Computed values

B₄WY [No. 55]
functional: r2SCAN + spin-orbit coupling
remark: The undoped crystal's own electrons and holes change the coefficient by 10 μV/K or more up to 10¹⁸ per cm³ at 300 K, up to 10¹⁹ at 600 K and up to 10²⁰ at 900 K, and the second set's often at heavier doping and lower temperature too. Those values, of which some even have their sign reversed, hang on the gap, and on giving electrons and holes the same relaxation time. r2SCAN usually makes a gap too narrow. HSE06 gives these bands a gap of 0.44 eV
undoped electrical conductivity over relaxation time along the c axis at 300 K: 0.042 ×10¹⁸ per Ω m s
undoped electrical conductivity over relaxation time along the c axis at 600 K: 1.8 ×10¹⁸ per Ω m s
undoped electrical conductivity over relaxation time along the c axis at 900 K: 7.4 ×10¹⁸ per Ω m s

Sr4BiSbO [I4mm]
functional: r2SCAN + spin-orbit coupling
remark: The undoped crystal's own electrons and holes change the coefficient by 10 μV/K or more up to 10¹⁸ per cm³ at 900 K, and the second set's often at heavier doping and lower temperature too. Those values hang on the gap, and on giving electrons and holes the same relaxation time. r2SCAN usually makes a gap too narrow. HSE06 gives these bands a gap of 1.11 eV
σa/τ (undoped, 600 K): 0.00041 ×10¹⁸ per Ω m s
σa/τ (undoped, 900 K): 0.017 ×10¹⁸ per Ω m s
undoped electrical conductivity over relaxation time along the c axis at 600 K: 7.9e-05 ×10¹⁸ per Ω m s
undoped electrical conductivity over relaxation time along the c axis at 900 K: 0.0036 ×10¹⁸ per Ω m s

bismuth telluride [No. 164]
functional: r2SCAN + spin-orbit coupling
remark: The undoped crystal's own electrons and holes change the coefficient by 10 μV/K or more up to 10¹⁹ per cm³ at 300 K, up to 10²⁰ at 600 K and up to 10²⁰ at 900 K, and the second set's often at heavier doping and lower temperature too. Those values, of which some even have their sign reversed, hang on the gap, and on giving electrons and holes the same relaxation time. r2SCAN usually makes a gap too narrow. HSE06 gives these bands a gap of 0.11 eV
relaxation-time-normalized electrical conductivity of the undoped crystal at 300 K: 0.43 ×10¹⁸ per Ω m s
relaxation-time-normalized electrical conductivity of the undoped crystal at 600 K: 2.5 ×10¹⁸ per Ω m s
relaxation-time-normalized electrical conductivity of the undoped crystal at 900 K: 5.2 ×10¹⁸ per Ω m s

LaYCu2O2Se2 [P4mm]
functional: r2SCAN + spin-orbit coupling
relaxation-time-normalized electrical conductivity of the undoped crystal at 900 K: 0.00018 ×10¹⁸ per Ω m s

As₄In₂MgSn [No. 121]
functional: HSE06 + spin-orbit coupling
relaxation-time-normalized electrical conductivity of the undoped crystal at 600 K: 0.00084 ×10¹⁸ per Ω m s
relaxation-time-normalized electrical conductivity of the undoped crystal at 900 K: 0.025 ×10¹⁸ per Ω m s

Ba7In2Se6F8 [C2/m]
functional: r2SCAN + spin-orbit coupling
relaxation-time-normalized electrical conductivity of the undoped crystal at 900 K: 0.00028 ×10¹⁸ per Ω m s

MgHg2S3 [Imm2]
functional: r2SCAN + spin-orbit coupling
remark: The undoped crystal's own electrons and holes change the coefficient by 10 μV/K or more up to 10¹⁸ per cm³ at 900 K, and the second set's often at heavier doping and lower temperature too. Those values hang on the gap, and on giving electrons and holes the same relaxation time. r2SCAN usually makes a gap too narrow. HSE06 gives these bands a gap of 1.53 eV
σa/τ (undoped, 600 K): 0.00055 ×10¹⁸ per Ω m s
σa/τ (undoped, 900 K): 0.023 ×10¹⁸ per Ω m s
intrinsic σ/τ along b at 600 K: 0.00038 ×10¹⁸ per Ω m s
intrinsic σ/τ along b at 900 K: 0.016 ×10¹⁸ per Ω m s
undoped electrical conductivity over relaxation time along the c axis at 600 K: 0.00040 ×10¹⁸ per Ω m s
undoped electrical conductivity over relaxation time along the c axis at 900 K: 0.017 ×10¹⁸ per Ω m s

La₂MgS₅Zn [No. 36]
functional: r2SCAN + spin-orbit coupling
relaxation-time-normalized electrical conductivity of the undoped crystal at 900 K: 0.00035 ×10¹⁸ per Ω m s